ruthenium titanium sulfide (RuTiS4) [Cmmm], P = 5 GPa / PBE / near-Fermi-level density of states (DOS, window half-width ≈ 0.2 eV): 0.610 states/eV per atom